At the SCAN+rVV10 level, the point defect Ge_Bi (site 3 of 4) in Bi₄Ta₂O₁₁ (bismuth tantalum oxide) (#2) (on 1 of 8 sublattice sites) shows a M_tot per cell of 0.999 Bohr magnetons and a maximum site-projected spin moment of 0.356 Bohr magnetons. At the LDA level, the (11-20) surface of InAl3As4 (P3m1) (4.1 Å film) shows an E_vac − E_CBM of 3.73 eV. According to r2SCAN+SOC, the (010) surface plane of intermetallic Hf₅Ga (#65) (t_film = 13.1 Å) (remark: doubtful: it includes the strain energy of another functional's geometry) has a surface energy γ of 2.09 J/m2. At the r²SCAN level, the point defect Liᵢ (q = 0) in ordered Ge₀.₂₅Si₀.₇₅ (#157) (simulation box of 72 atoms) shows a maximum host-atom displacement Δr_max of 0.062 angstrom.